Computed values

adsorbate-free Ir (111) facet, Co atom (bonded to 6 C, and to 3 Ir of the surface) of intact adsorbed CoCp2, at a coverage of 0.98/nm² by r2SCAN ΔSCF on r2SCAN+rVV10 geometries (remark: not checked against measurements; partly dissociated, with a bond stretched by over 18%; may be in another magnetic state; less sure for a transition metal in a compound) -> core-level Co 2p3/2 binding-energy shift (relative to Co bonded to 7 C in gaseous CoCp(CO)2, after adding the adsorbate-free surface's work function) -2.65 eV, initial-state part of the Co 2p3/2 shift (relative to Co bonded to 7 C in gaseous CoCp(CO)2, after adding the adsorbate-free surface's work function) 0.64 eV, final-state (screening) part of the Co 2p3/2 shift (relative to Co bonded to 7 C in gaseous CoCp(CO)2, after adding the adsorbate-free surface's work function) -3.29 eV